Simulation summary

Q: What does DFT-LDA give for CaBiAsO6 in P312, no. 149?
A: The calculated E_g (direct) is 1.835 eV.